{"compound": "Ta3Nb2C5", "space_group": "R-3m", "method": "PBE", "ΔEf [eV/atom]": -0.65}
{"compound": "Hg3Zn3TeS2Se3", "space_group": "P31m", "method": "PBE", "ΔEf [eV/atom]": -0.40}
{"compound": "TaNb2C3", "space_group": "P-3m1", "method": "PBE", "remark": "doubtful: it includes the strain energy of another functional's geometry", "ΔEf [eV/atom]": -0.65}
{"compound": "BaMgSi", "space_group": "P4/nmm", "method": "rev-vdW-DF2", "remark": "doubtful: it includes the strain energy of another functional's geometry", "ΔEf [eV/atom]": -0.42}
{"compound": "BaSrZr2O6", "space_group": "Imm2", "method": "PBE", "remark": "doubtful: it includes the strain energy of another functional's geometry", "ΔEf [eV/atom]": -3.27}
{"compound": "PtPdS4", "space_group": "P2/m", "method": "PBE+D3(BJ)", "ΔEf [eV/atom]": -0.39}
{"compound": "Nb3AlCN3", "space_group": "Pmm2", "method": "PBEsol", "remark": "doubtful: it includes the strain energy of another functional's geometry", "ΔEf [eV/atom]": -0.98}
{"compound": "TiMoAl6", "space_group": "C2/m", "method": "PET-OMat-S (machine-learned potential)", "ΔEf [eV/atom]": -0.36}